Computed values

At the HISS level, a Si3≡Si• dangling bond near the Al2O3/Si(001) interface (0.9 Å into the Si from interface 1, the upper (001) face of Si against Al2O3, total charge 0, reaction: Si-H + NH3 → Si-NH2 + H2) (remark: one path at one site in one model; an end point may not be fully relaxed; not checked against measurements) shows an E_final − [E(isolated neutral passivated site) + E(NH3, gas)] of 0.27 eV.